Calculated properties

r2SCAN predicts that NbBF8 [Cmcm] has a net magnetic moment μ of 0.00 μ_B/atom.
r2SCANh predicts that Cu2GaAlSe4 [I-4] has a net magnetic moment μ of 0.00 μ_B/atom.
r2SCAN predicts that MnNaP [Pnma] has a net magnetic moment μ of 0.00 μ_B/atom.
r2SCAN predicts that Mn3Co2LiO8 [Cm] has a net magnetic moment μ of 0.00 μ_B/atom.
PBE predicts that Mg2Pt2Sn [P-3m1] has a net magnetic moment μ of 0.00 μ_B/atom.
r2SCAN+rVV10 predicts that Ni4CuO5 [I4/m] has a net magnetic moment μ of 0.00 μ_B/atom.
r2SCAN+U predicts that TiCuCl6 [P2_1] has a net magnetic moment μ of 0.00 μ_B/atom.
r2SCAN+rVV10 predicts that SnLu2Te4 [C2/m] has a net magnetic moment μ of 0.00 μ_B/atom.
r2SCAN gives VPbRbO4 [P2_1/m] a net magnetic moment μ of 0.00 μ_B/atom.
r2SCAN gives PbAsF7 [P-1] a net magnetic moment μ of 0.00 μ_B/atom.
r2SCAN+D4 predicts that NS2F10As [P2_1] has a net magnetic moment μ of 0.00 μ_B/atom.
r2SCAN predicts that BiMn3Li3As2 [P-62m] has a net magnetic moment μ of 0.00 μ_B/atom.
r2SCAN+rVV10 predicts that Mn2NaSbTe [P4/nmm] has a net magnetic moment μ of 0.00 μ_B/atom.
PBE gives Tl2Ba [P6_3/mmc] a net magnetic moment μ of 0.00 μ_B/atom.
r2SCAN+rVV10 predicts that ordered Mg0.5Zn0.5Mn2As2 [I-42m] has a net magnetic moment μ of 0.00 μ_B/atom.
r2SCAN+U gives Fe2K2Rb3F9 [C2/c] a net magnetic moment μ of 0.00 μ_B/atom.
r2SCAN gives Hf2Zr2In [Cmmm] a net magnetic moment μ of 0.00 μ_B/atom.
r2SCAN predicts that LuRbF4 [R-3m] has a net magnetic moment μ of 0.00 μ_B/atom.
r2SCAN gives VCr2CuO6 [R3] a net magnetic moment μ of 0.60 μ_B/atom.
PBE predicts that AlLiSi2O6 [P1] has a net magnetic moment μ of 0.00 μ_B/atom.
r2SCAN+U predicts that CrLa2O4 [I4/mmm] has a net magnetic moment μ of 0.00 μ_B/atom.
r2SCAN predicts that AlMg2BiSe5 [P3m1] has a net magnetic moment μ of 0.00 μ_B/atom.
PBE predicts that NdCuGa [Pnma] (remark: 4f moments left out) has a net magnetic moment μ of 0.00 μ_B/atom.
PBE gives Mg2Ga5 [I4/mmm] a net magnetic moment μ of 0.00 μ_B/atom.
HSE06 predicts that Li3NbO4 (trilithium niobate) [Pmn2_1] has a net magnetic moment μ of 0.00 μ_B/atom.
r2SCAN predicts that NbLiN2 [Pmma] has a net magnetic moment μ of 0.00 μ_B/atom.
rev-vdW-DF2 predicts that BeSnF4 [P4/n] has a net magnetic moment μ of 0.00 μ_B/atom.
r2SCAN predicts that CrFeP [Pnma] has a net magnetic moment μ of 0.00 μ_B/atom.
PBE predicts that B2O3 (boric oxide) [P-62m] has a net magnetic moment μ of 0.00 μ_B/atom.
r2SCAN+U predicts that Fe3V2O8 [C2/m] (remark: the magnetic order is undecided) has a net magnetic moment μ of 0.15 μ_B/atom.
PBE gives AgF4 [I4_1md] a net magnetic moment μ of 0.00 μ_B/atom.
r2SCAN+rVV10 predicts that HgRaSe2 [Amm2] has a net magnetic moment μ of 0.00 μ_B/atom.